First-principles data

| crystal | space group | method | field gradient Vzz (Y) [×10²¹ V/m²] | field gradient's asymmetry (Y) | field gradient Vzz (Mg) [×10²¹ V/m²] | field gradient's asymmetry (Mg) | quadrupole coupling size (Mg) [MHz] | highest NQR line (Mg) [MHz] |
|---|---|---|---|---|---|---|---|---|
| YMg2Au2Ga2 | R-3m | r2SCAN meta-GGA | 0.52 | 0.00 | -0.43 | 0.00 | 2.07 | 0.620 |